Simulation summary

| crystal | system | functional | mean Bader charge on Gd atoms [e] | mean Bader charge on Hf atoms [e] | mean Bader charge on O atoms [e] | mean Bader charge on F atoms [e] |
|---|---|---|---|---|---|---|
| HfO$_{2}$ in the centrosymmetric orthorhombic Pbcn structure with gadolinium substituting for 6.25% of the cations and fluorine for 3.12% of the anions | stress-free, one quasi-random Hf30Gd2O62F2 cell | r2SCAN+rVV10 | 2.25 | 2.74 | -1.37 | -0.82 |